1. trigonal Sr3Cu2Zn2As4 [P-3m1], Cu-site Hg (Hg_Cu), 1 in 6: DFT (PBEsol) density of states N(E) averaged over approximately E_F ± 0.4 eV 0.197 states/eV per atom
2. (110)-oriented orthorhombic NiTeO4 surface [Imma], 4.3 Å film: HSE06 hybrid DFT (remark: not the ground state) total magnetic moment per atom 0.33 μB per atom
3. (11-20)-oriented rhombohedral Cs2K2HgSb2 surface [R-3m], 12.2 Å film: TM ionization potential 2.76 eV
4. URuB4 [Cmmm]: HISS density of states N(E) averaged over approximately E_F ± 0.4 eV 0.221 states/eV per atom
5. rhombohedral Ta2W3S9Se [R3m], neutral W vacancy (V_W) (site 2 of 3), 45-atom cell: optB88-vdW density of states N(E) averaged over approximately E_F ± 0.4 eV 0.308 states/eV per atom
6. monoclinic In2GaSb3 [Cm], neutral Ga vacancy (V_Ga), 30-atom cell: r2SCAN meta-GGA theoretical widest gap in the density of states around E_F 0.207 eV
7. tetragonal MgCdZn2O4 [I-4], O-site N (N_O), 1 in 16: HSE06 hybrid DFT substitutional energy 5.12 eV
8. tetragonal WFePt2 [P4/mmm]: MS-PBEl total magnetic moment per atom 0.85 μB per atom